Q: What does r2SCAN give for tantalum iron arsenide (TaFeAs) [Pnma]?
A: The mean Bader charge on tantalum atoms is 1.20 e, the mean Bader charge on iron atoms is -0.04 e and the mean Bader charge on arsenic atoms is -1.16 e.

Q: What does HSE06 give for CsIn(SO₄)₂ [P3̄]?
A: The calculated bandgap energy is 6.27 eV.

Q: What does r2SCAN give for LaSc5 [Cm]?
A: The minimum Sc–Sc interatomic distance is 3.18 angstrom and the La–Sc nearest-neighbor distance is 3.27 angstrom.

Task: estimate the r²SCAN+rVV10 result for Bi₃OTe₃ [P6₃/m].
Answer: electron occupation of the 5s subshell per tellurium atom 1.9, tellurium 5s band centre (filled states only, Fermi level at zero) -11.64 eV, electron occupation of the 5p subshell per tellurium atom 4.3 and tellurium 5p band centre (filled states only, Fermi level at zero) -3.04 eV

Q: What does r2SCAN give for Ba2BiV3O11 [P21/c]?
A: The non-SOC r2SCAN band gap is 3.38 eV.

Task: estimate the r²SCAN+U result for LiCaCrF6 [P-31c].
Answer: band gap pressure coefficient 14.1 meV/GPa, calculated volumetric deformation potential of the energy gap -1.00 eV, calculated derivative of the smallest direct gap with respect to ln V -1.03 eV, normalized volume derivative of the magnetic moment, (V/M)(dM/dV) 0.03 and bulk modulus (K) 70.6 GPa

Q: What does r²SCAN with spin–orbit coupling give for tetragonal yttrium oxide fluoride?
A: The VB spin splitting is 0.00 meV, the spin-splitting coefficient α_VB is 0.00 eV Å, the energy separation of the spin-split conduction bands is 0.00 meV and the k-linear conduction-band spin-splitting coefficient is 0.00 eV Å.

Q: What does r2SCAN give for intermetallic YCuGa [Pnma]?
A: The real part of the relative permittivity at 633 nm is -6.1 and the dielectric loss factor ε″ at 633 nm wavelength is 13.

Q: What does r2SCAN give for TaCoRu2 [P4/mmm]?
A: The Fermi-level density of states is 0.92 per eV per atom.

Q: What does r²SCAN+rVV10 give for Ta₂PdSe₄S₂ [C2/m]?
A: The bulk modulus B_0 is 44 GPa.

Task: estimate the HSE06 result for barium ruthenium oxide (Ba₄Ru₃O₁₀) [Cmce].
Answer: calculated bandgap energy 1.59 eV

Task: estimate the r2SCAN result for calcium chromium cobalt phosphide (CaCrCoP₂) [I4̄m2].
Answer: mean Bader charge on calcium atoms 1.44 e, mean Bader charge on chromium atoms 0.83 e, mean Bader charge on cobalt atoms 0.02 e and mean Bader charge on phosphorus atoms -1.15 e

Task: estimate the r2SCAN result for intermetallic Sr₂AuZn₂ [Amm2].
Answer: mean Bader charge on strontium atoms 1.32 e, mean Bader charge on gold atoms -1.32 e and mean Bader charge on zinc atoms -0.66 e

Q: What does r2SCAN give for Y₂Zn₂GeSi [Pmmn]?
A: The bare intraband plasma frequency ħω_p is 4.20 eV, the lowest principal unscreened plasma frequency is 3.66 eV, the lowest plasmon energy ħω_pl is 14.80 eV, the solar absorptance of an opaque sample is 53 %, the VLT (10 nm film) is 24 % and the hyperbolic window width is 0.00 eV.

Task: estimate the r2SCAN result for FeRh4In3 [P4/mmm].
Answer: mean atomic volume 15.7 Å^3/atom

Q: What does r²SCAN+rVV10 give for Cs3Hg2Cl2F5 [I4/mmm]?
A: The hull distance is 4 meV per atom, the cohesive energy per atom is 3.08 eV per atom, the density ρ is 5.80 g/cc and the SOC-corrected formation energy is -2.169 eV per atom.